crystal & case & method & remark & result \\
\hline
CH₃OH* → CH₂OH* + H* on Ru(101̄5) precovered with 0.6 cymene nm⁻² & 1.69 nm² cell, cymene: p-cymene & optB88-vdW//rev-vdW-DF2 & the same calculation in rev-vdW-DF2 missed its lab check on clean surfaces' barriers; the search may have missed a lower arrangement of the layer & activation energy from the adsorbed reactant 0.50 eV; Ea,rev (from separately adsorbed products) 1.01 eV \\
H transfer from adsorbed NH₃ to the surface, leaving adsorbed NH₂, on Rh(111) already bearing 1.9 MeCp ligands per square nanometer & 1.57 nm² surface supercell & optB88-vdW//rev-vdW-DF2 & the same calculation in rev-vdW-DF2 missed its lab check on clean surfaces' barriers & activation energy from the adsorbed reactant 1.32 eV; Ea,rev (from separately adsorbed products) 1.19 eV; apparent activation barrier, referenced to the gas-phase reactant 0.43 eV \\
dissociation of adsorbed CH₃CH(CH₃)OH into adsorbed CH₃CH(CH₃)O and H on CH₂CHCHCH₂-precovered Mo(110) (1.8 CH₂CHCHCH₂ per nm²) & 1.12 nm² surface supercell & rev-vdW-DF2 & this method missed its lab check on clean surfaces' barriers; the layer has a lower arrangement that the search missed & activation energy from the adsorbed reactant 0.29 eV; ΔEa,app (covered − clean), with gas-phase reference states 0.23 eV \\
reaction Ta(NH3)Cp(CO)2* → Ta(NH2)Cp(CO)2* + H* on N-terminated ε-TaN(10-11) & - & rev-vdW-DF2 & this method missed its lab check; a bond is so stretched that an adsorbate may be little more than its pieces; a pose with a barely broken bond is lower & activation energy from the adsorbed reactant 0.69 eV \\
reaction Si2H6* → 2 SiH3* on Si-terminated tetragonal MoSi2(112) precovered with 1.8 C6H6 per nm² & 1.65 nm² surface supercell & optB88-vdW//rev-vdW-DF2 & the same calculation in rev-vdW-DF2 missed its lab check on clean surfaces' barriers & activation energy from the adsorbed reactant 1.06 eV; apparent activation barrier, referenced to the gas-phase reactant 0.43 eV \\
reaction Ru(cyclo[C(CH2CH2)CHCHCHCH])(EtCp)* → Ru(EtCp)* + cyclo[C(CH2CH2)CHCHCHCH]* on Al/Ru-terminated RuAl(110) & - & RPBE//rev-vdW-DF2 & an adsorbate's ring lies on the surface, and has nearly left its metal & activation energy from the adsorbed reactant 0.59 eV \\
reaction SiH₃CH₃* → CH₃* + SiH₃* on Ni/Si-terminated NiSi(111) precovered with 1.3 iPr-amd per nm² & 1.54 nm² cell, iPr-amd: N,N'-diisopropylacetamidinate & rev-vdW-DF2 & this method missed its lab check on clean surfaces' barriers; an adsorbed state may be short-lived; only an estimate, as no saddle converged & activation energy from the adsorbed reactant 1.23 eV \\
the reaction Ir(EtCp)(chd)* → Ir(cyclo[C(CHCH3)CHCHCHCH])(chd)* + H* on Ir(111) precovered with 5.6 NH per nm² & 1.61 nm² cell, chd: 1,3-cyclohexadiene & rev-vdW-DF2 & this method missed its lab check on clean surfaces' barriers; the layer rearranges into a lower form than its reference; the barrier may be too high, as the path starts above the reactants' lowest state; counts from the reactant's rearranged layer; the top may be too high, as its layer is in a higher form than the reactant's; the search may have missed a lower arrangement of the layer & activation energy from the adsorbed reactant 1.39 eV \\
reaction Rh(PF3)* → Rh* + PF3* on Al/Rh-terminated RhAl(110) precovered with 7.9 P per nm² & 1.01 nm² surface supercell & optB88-vdW//rev-vdW-DF2 & the same calculation in rev-vdW-DF2 missed its lab check on clean surfaces' barriers; the surface itself rearranges; the layer rearranges into a lower form than its reference; the layer has a lower arrangement that the search missed; counts from the reactant's rearranged layer; the top may be too high, as its layer is in a higher form than the reactant's; the search may have missed a lower arrangement of the layer; the barrier may be too low, as DFT didn't follow the whole path & activation energy from the adsorbed reactant 0.93 eV \\
the reaction NiCp(NO)* → Ni(Cp)* + NO* on Al/Ni-terminated NiAl(110) precovered with 10.7 H per nm² & 0.94 nm² cell & rev-vdW-DF2 & this method missed its lab check on clean surfaces' barriers; the layer rearranges into a higher form than its reference, and a lower one may exist; the barrier may be too high, as the path starts above the reactants' lowest state & activation energy from the adsorbed reactant 0.95 eV \\
surface reaction SiH₂N(C(CH₃)(NCH₃))(CH₃)(ads) → Me-amd(ads) + SiH₂(ads) on CoSi₂(110) (Co/Si termination) & Me-amd: N,N'-dimethylacetamidinate & rev-vdW-DF2 & this method missed its lab check & activation energy from the adsorbed reactant 0.43 eV \\
reaction Ti(CH3)(Cp)* → Ti(CH3)* + (Cp)* on Si/Ti-terminated Ti5Si3(0001) & - & r2SCAN+rVV10//rev-vdW-DF2 & the same calculation in rev-vdW-DF2 missed its lab check; run without spin, with rev-vdW-DF2's change with spin added; the program warned about an electronic state; the saddle has no imaginary mode on a rigid slab & activation energy from the adsorbed reactant 0.83 eV \\
the reaction CH3N(CH3)NH* → N(CH3)2* + NH* on Hf/N-terminated HfN(100) & - & RPBE//rev-vdW-DF2 & - & activation energy from the adsorbed reactant 0.74 eV \\
reaction Al(dmap)I2* → AlI2* + dmap* on Al/Cu-terminated θ-CuAl2(101) & dmap: 1-dimethylamino-2-propoxide & optB88-vdW//rev-vdW-DF2 & the same calculation in rev-vdW-DF2 missed its lab check; an earlier saddle may be higher & activation energy from the adsorbed reactant 0.95 eV; apparent activation barrier, referenced to the gas-phase reactant -0.65 eV \\
the reaction Ni(CO)* → Ni* + CO* on Al-terminated Ni2Al3(10-11) & - & RPBE//rev-vdW-DF2 & - & activation energy from the adsorbed reactant 0.94 eV \\
CCHCHCHC* → CCHCHCC* + H* on the Al-terminated D0₂₃ ZrAl₃(110) surface & - & r2SCAN+rVV10//rev-vdW-DF2 & the same calculation in rev-vdW-DF2 missed its lab check & activation energy from the adsorbed reactant 1.13 eV \\